{"compound": "low-density amorphous InGaZnO4 (5.24 g/cm³)", "system": "O atom (bonded to 1 In and 2 Zn; 3.75 Å from the defect) at an O vacancy (charge +2; the missing O was bonded to 1 In and 3 Zn; nearest metals In at 2.2 Å, Zn at 2.3 Å, Zn at 2.4 Å, Zn at 2.5 Å and Ga at 3.6 Å)", "method": "r2SCAN meta-GGA", "remark": "such values missed their lab check; a learned potential made the glass; includes a lasting rearrangement of the glass; the sign means little, as η is near 1", "C_Q (e²qQ/h) of ¹⁷O [MHz]": 4.15, "quadrupole asymmetry parameter η": 0.94}